DFT results

* a single Cu adatom at an A step (with a square microfacet), with Ru in every second site of its edge, of Cu(111): r²SCAN+rVV10 (remark: this method missed its lab check on barriers; the added element's arrangement is assumed) hopping barrier on the upper terrace 0.098 eV, hopping barrier along the step's foot 0.361 eV, barrier for descending the step by a hop, from its upper edge 0.446 eV, Ehrlich-Schwoebel barrier by a hop (descent saddle less terrace saddle) 0.281 eV, barrier for descending the step by exchange, from its upper edge 0.064 eV, Ehrlich-Schwoebel barrier by exchange (descent saddle less terrace saddle) -0.102 eV
* single Cu adatom at an A step (with a square microfacet) of fcc Co(111): RPBE (remark: the same calculation in r2SCAN+rVV10 missed its lab check on barriers) hopping barrier on the upper terrace 0.069 eV, hopping barrier along the step's foot 0.254 eV, barrier for descending the step by a hop, from its upper edge 0.478 eV, Ehrlich-Schwoebel barrier by a hop (descent saddle less terrace saddle) 0.410 eV, barrier for descending the step by exchange, from its upper edge 0.547 eV, Ehrlich-Schwoebel barrier by exchange (descent saddle less terrace saddle) 0.479 eV